HISS gives an O vacancy with added N near the SiO2/Si(001) interface (model 3) (5.6 Å into the a-SiO2 from interface 1) (remark: one site in one model; includes a wider rearrangement of the stack; not checked against measurements) a binding energy Eb with respect to a free N atom (EF at the Si VBM, Eb > 0 if bound) of 5.74 eV.
HISS gives N-decorated O vacancy near the interface of amorphous Al2O3 on amorphous InGaZnO4 (2.0 Å into the a-Al2O3 from interface 1) (remark: one site in one model; a lower state of another sort isn't counted; a lower structure may be missing; the defect moves or rebonds away from this site; includes a wider rearrangement of the stack; an unsure charge correction; not checked against measurements) an energy required to remove the N atom to a free atom, with the Fermi level at the VBM of amorphous InGaZnO4 of 9.84 eV and a N binding energy with EF at midgap of a-InGaZnO4 (free-atom reference, positive = bound) of 4.51 eV.